[DFT-PBE] CdHg5Se6 (space group Pm): density = 7.206 g/cm³, mean distance to the nearest neighbour = 2.702 Å, lattice constant a = 7.650 Å, lattice constant b = 4.424 Å, lattice constant c = 10.82 Å, β of the conventional cell = 90.06 °
[PBE+D3(BJ)] ZnCd3Cl6Br2 (space group P3m1): density = 4.276 g/cm³, mean distance to the nearest neighbour = 2.638 Å, lattice constant a = 3.816 Å, lattice constant c = 23.87 Å, mean distance from Cd to its 6 nearest neighbours = 2.665 Å, mean distance from Zn to its 6 nearest neighbours = 2.593 Å
[DFT-PBE] VCr2Ta3C6 (space group P3): density = 9.847 g/cm³, mean distance to the nearest neighbour = 2.023 Å, lattice constant a = 5.116 Å, lattice constant c = 5.727 Å, mean distance from V to its 3 nearest neighbours = 2.091 Å, mean distance from Cr to its 3 nearest neighbours = 1.967 Å
[DFT-PBEsol] ScTaO4 (space group Cmc2_1): density = 6.362 g/cm³, mean distance to the nearest neighbour = 1.951 Å, lattice constant a = 3.710 Å, lattice constant b = 15.71 Å, lattice constant c = 5.193 Å, mean distance from Sc to its 9 nearest neighbours = 2.477 Å
[DFT-r2SCAN] Ag5PS4 (space group Cmc2_1): density = 5.686 g/cm³, mean distance to the nearest neighbour = 2.362 Å, lattice constant a = 7.552 Å, lattice constant b = 11.97 Å, lattice constant c = 9.025 Å, mean distance from P to its 3 nearest neighbours = 2.148 Å
[DFT (LDA)] In10Al2AsPSb10 (space group P1): density = 5.544 g/cm³, mean distance to the nearest neighbour = 2.676 Å, lattice constant a = 8.931 Å, lattice constant b = 9.988 Å, lattice constant c = 9.989 Å, mean distance from P to its 4 nearest neighbours = 2.585 Å
[DFT-PBEsol] HfSnSi2O8 (space group Immm): density = 6.638 g/cm³, mean distance to the nearest neighbour = 1.843 Å, lattice constant a = 5.879 Å, lattice constant b = 6.334 Å, lattice constant c = 6.467 Å, mean distance from Sn to its 6 nearest neighbours = 2.055 Å
[DFT-r2SCAN] HfZr3NbN5 (space group Imm2): density = 8.740 g/cm³, mean distance to the nearest neighbour = 2.246 Å, lattice constant a = 3.204 Å, lattice constant b = 4.545 Å, lattice constant c = 16.05 Å, mean distance from Zr to its 6 nearest neighbours = 2.276 Å